crystal, space group, system, functional, remark, A_dip(⁴⁷Ti) (A∥ = A_iso + 2A_dip) [MHz]
rutile titania, "P4_2/mnm, no. 136", "rhenium-on-titanium substitution (Re_Ti), charge 0, spin 3/2, about D2h symmetry, nucleus: Ti with 6 O at 1.92 to 2.00 Å, 2.99 Å from the atom with the most spin, mean of 2 alike", PBEsol on HSE06 geometries, "hardly checked against measurements for such a metal; the orbital term is left out, and may be large", -0.01